Simulation summary

Q: What does PET-MAD-S 1.6 (machine-learned potential) give for Ca2Ga4Se5S3 (P1)?
A: The polycrystalline shear wave velocity is 2.256 km s⁻¹ and the Debye temperature from elastic constants is 258.2 K.

Task: estimate the MACE-MPA-0 (machine-learned potential) result for MgLaGe2 (P4/mmm, #123).
Answer: Hill shear modulus 33.66 GPa, E_VRH 83.58 GPa, elastic constant C11 80.66 GPa, elastic constant C12 32.07 GPa, elastic constant C13 39.02 GPa and elastic constant C33 111.1 GPa